Within r²SCAN+rVV10, the (100) surface plane of strontium bismuth tantalum oxide (Cmc2₁) (terminated by O over Bi) is found to have a surface energy of 0.29 J/m². Within r2SCAN meta-GGA, the (101) surface of YAu2 (I4/mmm) (ending in Au over Y) is found to have a surface energy of 1.41 J/m². The (221̄) surface plane of magnesium wolframate (P2/c) (terminated by 0.5 O (out of MgWO₄) over MgWO₃.₅ (out of MgWO₄) and MgWO₄) was studied in r2SCAN meta-GGA, where its surface energy equals 0.78 J/m². Within r²SCAN+rVV10, the (101̄1) surface plane of Sb1 Sc2 Te1 (P6₃/mmc) (terminated by a half-occupied layer of Sb over Te) is found to have a surface energy of 1.05 J/m². The (101̄1) surface plane of double perovskite La₂CoFeO₆ (R3̄) (terminated by a half-occupied layer of Co over O) was studied in r²SCAN+U, where its surface energy equals 1.70 J/m². The (100) surface plane of Heusler Rh₂MnSn (terminated by a half-occupied layer of MnSn over 2 Rh) was studied in r2SCAN meta-GGA, where its surface energy equals 2.04 J/m². The (011) surface plane of Cu1 S4 Sb1 Sn1 (Imma) (terminated by a half-occupied layer of Sn over Cu) was studied in r2SCAN meta-GGA, where its surface energy equals 0.19 J/m². The (101) surface plane of Bi2 Eu1 S4 (Pnma) (terminated by 2 S over Bi and Eu) was studied in r2SCAN meta-GGA, where its surface energy equals 0.51 J/m². The (110) surface plane of Ge2 O6 Zr1 (C2/c) (terminated by GeO₂ over O) was studied in r2SCAN meta-GGA, where its surface energy equals 0.86 J/m². Within r2SCAN meta-GGA, the (101) surface plane of Ba1 Co2 Ge2 (I4/mmm) (terminated by Ge over Co) is found to have a surface energy of 1.08 J/m². Within r2SCAN meta-GGA, the (001) surface of La4N2Se2S (C2/m) (ending in Se over La) is found to have a surface energy of 0.55 J/m². Within r2SCAN meta-GGA, the (001) surface of Mg4In2N (I41/amd) (ending in In over Mg) is found to have a surface energy of 0.97 J/m². Within r2SCAN meta-GGA, the (010) surface plane of kieserite-type ZnSeO₄·H₂O (terminated by a half-occupied layer of Zn over 2 O) is found to have a surface energy of 0.53 J/m². The (101̄1) surface plane of Ba3 Mo1 N3 (P6₃/m) (terminated by Ba over Ba and N) was studied in r²SCAN+rVV10, where its surface energy equals 0.78 J/m². Within r2SCAN meta-GGA, the (110) surface of Pa (I4/mmm) (ending in Pa over Pa) is found to have a surface energy of 1.46 J/m². The (100) surface plane of Al1 Ge3 Y2 (Pnma) (terminated by Ge over Al) was studied in r2SCAN meta-GGA, where its surface energy equals 0.81 J/m².